{"compound": "gallium nitride", "system": "(Cd(Ga) + Mn(Ga)) complex, charge +1, spin 1, about Cs symmetry, nucleus: Ga with 4 N at 1.92 to 2.02 Å, 3.19 Å from the atom with the most spin, mean of 2 alike", "method": "HSE06", "remark": "the isotropic part lacks core polarization", "A_iso(⁶⁹Ga) [MHz]": 27.7, "⁶⁹Ga anisotropic hyperfine parameter b (A∥ = a + 2b) [MHz]": 1.91}